First-principles data

non-polar Pbcn phase of HfO2 with 3.12% of the cations replaced by Ca and 1.56% of the O sites vacant for charge compensation, lattice-matched to the polar phase's (001) plane under -2% biaxial strain, own minimum-energy orientation, cation disorder from a single Hf31CaO63 SQS by r²SCAN+rVV10 (remark: not checked against measurements) → shortest axis of the pseudocubic unit cell 4.921 angstrom, second-longest pseudocubic lattice parameter 5.131 angstrom, longest pseudocubic lattice constant 5.698 angstrom